formula, symmetry, system, theory, lowest optical phonon at the zone centre (negative if imaginary) [cm⁻¹]
InGaAs2, P3m1, "-1.5% biaxial strain in the (0001) plane, other dimensions held", DFT-PBE, 42.22